DFT results

r2SCAN run on Sc segregant at the N-terminated Mo(110)/TiN(111) coincidence interface, interfacial solute density of one atom per 0.98 nm², 14:13 surface cells in coincidence at 0.8°, TiN side strained by 0.2% and -2.7% (remark: not checked against measurements; an idealized interface, with no sites tried inside the TiN; the fracture surfaces are metastable) finished: free-surface segregation energy from a substitutional site in bulk Mo (negative if bound) (solute on the Mo fracture surface) = -1.50 eV
r2SCAN run on Au at the Σ5 symmetric tilt grain boundary with [001] tilt axis and (310) GB plane in bcc Mo, 0.78 nm² per solute atom (remark: not checked against measurements) finished: free-surface segregation energy from a substitutional site in bulk Mo (negative if bound) (solute at its most stable site on either fracture surface) = -2.45 eV
r2SCAN run on Zn at the Mo(110)/β-Si₃N₄(0001) coincidence interface, interfacial solute density of one atom per 1.05 nm², 15:2 surface cells in coincidence at 19.5°, Si₃N₄ side strained by 3.6% and 1.5% (remark: not checked against measurements; an idealized interface, with no sites tried inside the Si3N4; the fracture surfaces are metastable; the parted face has a broken bond, near which the guest sits; includes a transfer of charge that parted faces wouldn't have) finished: free-surface segregation energy from a substitutional site in bulk Mo (negative if bound) (solute on the Si3N4 fracture surface) = -2.36 eV
r2SCAN run on Al at the coincidence interface of Mo(110) with N-terminated WC-type TaN(0001), one solute atom per 1.05 nm², matched at 15:14 surface cells, rotated by 0.4°, TaN strained by 1.4% and -0.7% (remark: not checked against measurements; an idealized interface, with no sites tried inside the TaN; the fracture surfaces are metastable) finished: free-surface segregation energy from a substitutional site in bulk Mo (negative if bound) (solute on the TaN fracture surface) = -1.48 eV
r2SCAN+rVV10 run on Sn solute at the Mo(110)∥BLG coincidence-lattice interface, 1.12 nm² per solute atom, 16:22 coincidence of surface unit cells, 6.2° in-plane rotation, strain in graphene of -0.1% and -2.6% (remark: not checked against measurements; an idealized interface, with no sites tried inside the graphene) finished: free-surface segregation energy from a substitutional site in bulk Mo (negative if bound) (solute on the Mo fracture surface) = -2.52 eV